Calculated properties

B19 TiPt [#51]; HSE06; calculated band-gap energy 0.00 eV
MgZn3SSe3 [#156], (11-20) slab, 9.9 Å film; r2SCAN; calculated band-gap energy 2.80 eV
NbSn2S6 [#162]; LDA; calculated band-gap energy 0.00 eV
CuH [P63mc], (11-20) surface, 7.1 Å film; LDA; calculated band-gap energy 0.75 eV
SrGeV2O8 [C2/m], (110) surface, 9.2 Å film; BLYP; calculated band-gap energy 2.58 eV
CaTiIr2Ge [#119]; r2SCAN+D3(BJ)+SOC; calculated band-gap energy 0.00 eV
Sc4O [#64], (110) slab, 8.4 Å film; r2SCAN; calculated band-gap energy 0.00 eV
La2AsSe [P4/mmm], (110) surface, 15.2 Å film; r2SCAN; calculated band-gap energy 0.00 eV